Calculated properties

| Compound | Symmetry | measured | Functional | Formation energy [eV/atom] |
|---|---|---|---|---|
| Mn2SiO4 | Pnma | formation enthalpy = -413.5 kcal/mol (tephroite, 298 K) | BEEF-vdW, with its ensemble's spread | -2.09 |
| beta-pyrochlore Os2CsO6 | - | - | rVV10 | -1.43 |
| In2Ag2GeSe6 | Cc | - | vdW-DF3-opt2 | -0.32 |
| γ-CuBr | F-43m | formation enthalpy = -104.6 kJ/mol, or -0.5421 eV/atom (sphalerite) | GGA-PBE | -0.24 |